We ran r²SCAN+U on CuO (Pbam) and found that its highest magnetic moment on any atom is 0.64 μB, its saturation magnetization is 0.00 T and its lowest energy among non-FM spin configurations, referenced to FM is -51 meV per magnetic atom. In the lab, CuO (C2/c) shows an ordered moment of 0.65 μB (for Cu).
When a Nb<sub>4</sub>SiC<sub>2</sub>(023) slab (Cmcm) is calculated with r2SCAN meta-GGA, the E<sub>surf</sub> is 2.4 J m-2.
When orthorhombic SnSe (Pnma) is calculated with r2SCAN meta-GGA, the E<sub>form</sub> is -0.5 eV per atom. In the lab, SnSe (Pnma) shows a formation enthalpy of -88.7 kJ/mol (298.15 K).
We ran r²SCAN+rVV10 on Fr<sub>2</sub>Te (P6<sub>3</sub>/mmc) and found that its bulk modulus B is 15 GPa.
We ran r²SCAN+DMFT at 600 K with a fixed double counting, paramagnetic on CuMnS4 (P21/c) (double counting: fixed, bands: r2scan, kelvin: 600) and found that its gap in the paramagnetic DMFT spectral function is 0.0 eV, its largest screened local moment along one axis from paramagnetic DMFT is 3.48 μB and its largest single-axis instantaneous local moment from dynamical mean-field theory is 3.68 μB.
We ran r²SCAN+rVV10 on Zn<sub>3</sub>O<sub>2</sub>Se (Cc) and found that its V/N is 15 Å³/atom.
We ran r2SCAN meta-GGA on the (110) surface of zinc-blende GaAs (F-43m) and found that its E<sub>surf</sub> is 0.7 J m-2. Experimentally, it has a surface energy of 0.87 J/m² ((110) face, fracture energy, fracture experiments).
We ran HSE06 hybrid DFT on Y2Fe2O5F2 (I41/amd) and found that its theoretical minimum direct band gap is 2.39 eV.
When Ba<sub>2</sub>NiSeO<sub>6</sub> (P6<sub>3</sub>mc) is calculated with r²SCAN+U, the elastic shear modulus is 61 GPa and the Young's modulus is 154 GPa.
When Sr<sub>2</sub>CoRh<sub>2</sub> (P-3m1) (j: 0.2, double counting: fixed, bands: pbesol, kelvin: 600) is calculated with PBEsol+DMFT at 600 K with J = 0.2 eV and a fixed double counting, paramagnetic, the gap in the paramagnetic DMFT spectral function is 0.0 eV, the mass renormalisation factor within DMFT is 1.58, the electronic specific heat coefficient γ per formula unit from dynamical mean-field theory is 60.8 mJ/(mol K²), the largest screened local moment along one axis from paramagnetic DMFT is 0.66 μB and the largest single-axis instantaneous local moment from dynamical mean-field theory is 1.42 μB.
When V<sub>2</sub>Co<sub>3</sub>RhGa<sub>2</sub> (Pn-3m) is calculated with r2SCAN meta-GGA, the calculated density is 8.79 g cm⁻³, the energy relative to the most stable decomposition products is 33 meV/atom, the cohesive energy E<sub>c</sub> is 4.69 eV per atom and the DOS at the Fermi level is 0.31 per eV per atom.
We ran r2SCAN meta-GGA on Co<sub>3</sub>Al<sub>4</sub> (R-3m) and found that its E<sub>form</sub> is -0.4 eV per atom.
When PbBeF<sub>6</sub> (P-1) (reaction: cathode_Li) is calculated with the RPA on a reaction (on r²SCAN's orbitals, with some energies from r²SCAN) (remark: from its rivals and with the correction of another form of a product), the average discharge voltage to a 1.5 V cutoff vs. Li metal (RPA) is 4.05 V.
When Chevrel-phase YMo<sub>6</sub>Se<sub>8</sub> is calculated with r2SCAN meta-GGA, the calculated density is 6.97 g cm⁻³, the energy relative to the most stable decomposition products is 13 meV/atom, the cohesive energy E<sub>c</sub> is 4.71 eV per atom and the DOS at the Fermi level is 0.50 per eV per atom.
We ran r2SCAN meta-GGA on Hf<sub>5</sub>Nb<sub>3</sub> (Pmma) and found that its magnetic moment per atom is 0.0 Bohr magnetons per atom.
We ran HSE06 hybrid DFT on Mg<sub>2</sub>Mo<sub>3</sub>O<sub>8</sub> (P6<sub>3</sub>mc) and found that its E<sub>form</sub> is -2.3 eV per atom.
We ran r2SCAN meta-GGA on MoReOs<sub>6</sub> (P-6m2) and found that its E<sub>form</sub> is -0.1 eV per atom.
When MnZr<sub>3</sub>N<sub>5</sub> (C2/m) is calculated with r2SCAN meta-GGA, the highest magnetic moment on any atom is 3.12 μB, the saturation magnetization is 0.00 T and the lowest energy among non-FM spin configurations, referenced to FM is -11 meV per magnetic atom.
When Sr<sub>3</sub>Tm<sub>2</sub>Si<sub>5</sub> (Cmcm) is calculated with r2SCAN meta-GGA, the V/N is 25 Å³/atom.
We ran r2SCAN meta-GGA on Co2In2Si3 (P-3m1) (no spin) and found that its E<sub>form</sub> is -0.2 eV per atom.
When NaNbO<sub>3</sub> (Fd-3m) is calculated with r2SCAN meta-GGA, the ε<sub>elec</sub> from r2SCAN is 4.55.
When MoMn<sub>3</sub>AlAs<sub>4</sub> (Cm) is calculated with r²SCAN+rVV10, the V/N is 18 Å³/atom.
We ran r2SCAN meta-GGA on Ta<sub>3</sub>CoB<sub>4</sub> (Pnma) and found that its calculated density is 12.87 g cm⁻³, its energy relative to the most stable decomposition products is 42 meV/atom, its cohesive energy E<sub>c</sub> is 7.38 eV per atom and its DOS at the Fermi level is 0.30 per eV per atom.
We ran r²SCAN+U on YTiO<sub>3</sub> (Cc) and found that its theoretical electronic band gap is 1.4 eV. When YTiO3 (orthorhombic perovskite, Pnma) is measured, the band gap is 1.0 eV (Mott gap).